Simulation summary

At the r²SCAN+rVV10 level, Na3CeSb2Te6 [C2/m, #12] shows a DOS effective mass m_d* of the conduction band of 8.6 m₀, a conduction band effective density of states N_c at room temperature of 6.3e+20 cm⁻³, a CB1–CB2 separation within the CBM spin channel of 0.00 eV, a hole DOS effective mass of 21 m₀, a valence band effective density of states N_v at room temperature of 2.4e+21 cm⁻³ and an E(VB) − E(VB−1) in the spin channel of the valence-band maximum of 0.50 eV. At the r²SCAN+rVV10 level, BaAgP [P6_3/mmc, #194] shows a DOS effective mass m_d* of the conduction band of 1.1 m₀, a conduction band effective density of states N_c at room temperature of 2.9e+19 cm⁻³, a gap to the next-higher conduction band of 0.06 eV, a hole eff. mass of 0.22 m₀, a hole DOS effective mass of 0.43 m₀ and a valence band effective density of states N_v at room temperature of 7e+18 cm⁻³. At the r2SCAN level, Ca4SnS5 [I4/mmm] shows a DOS effective mass m_d* of the conduction band of 0.74 m₀, a conduction band effective density of states N_c at room temperature of 1.6e+19 cm⁻³, a gap to the next-higher conduction band of 0.89 eV, a hole eff. mass of 0.12 m₀, a hole DOS effective mass of 0.58 m₀ and a valence band effective density of states N_v at room temperature of 1.1e+19 cm⁻³. According to r²SCAN+U+rVV10, KTiBr3 [P1] has a DOS effective mass m_d* of the conduction band of 13 m₀, a conduction band effective density of states N_c at room temperature of 1.1e+21 cm⁻³, a CB1–CB2 separation within the CBM spin channel of 0.18 eV, an absolute energy difference between the majority- and minority-spin conduction band edges of 0.00 eV, a hole eff. mass of 9.2 m₀ and a hole DOS effective mass of 13 m₀. According to r²SCAN+rVV10, RbPbNbS4 [P21/m] has a DOS effective mass m_d* of the conduction band of 3.8 m₀, a conduction band effective density of states N_c at room temperature of 1.9e+20 cm⁻³, a gap to the next-higher conduction band of 0.00 eV, a hole eff. mass of 1.2 m₀, a hole DOS effective mass of 1.9 m₀ and a valence band effective density of states N_v at room temperature of 6.8e+19 cm⁻³. At the r2SCAN level, ZrGe2O6 [P-31m, #162] shows a DOS effective mass m_d* of the conduction band of 4.8 m₀, a conduction band effective density of states N_c at room temperature of 2.6e+20 cm⁻³, a gap to the next-higher conduction band of 0.00 eV, a hole eff. mass of 2.3 m₀, a hole DOS effective mass of 9.6 m₀ and a valence band effective density of states N_v at room temperature of 7.5e+20 cm⁻³. At the r²SCAN+rVV10 level, Ta3SBr6Cl [P3m1] shows a DOS effective mass m_d* of the conduction band of 5.8 m₀, a conduction band effective density of states N_c at room temperature of 3.5e+20 cm⁻³, a gap to the next-higher conduction band of 0.95 eV, a hole eff. mass of 7.2 m₀, a hole DOS effective mass of 10 m₀ and a valence band effective density of states N_v at room temperature of 8e+20 cm⁻³. At the r²SCAN+rVV10 level, C4H2N3S2 [P-1, #2] shows a DOS effective mass m_d* of the conduction band of 2.5 m₀, a conduction band effective density of states N_c at room temperature of 9.7e+19 cm⁻³, a gap to the next-higher conduction band of 0.02 eV, a hole eff. mass of 3.4 m₀, a hole DOS effective mass of 3.5 m₀ and a valence band effective density of states N_v at room temperature of 1.7e+20 cm⁻³.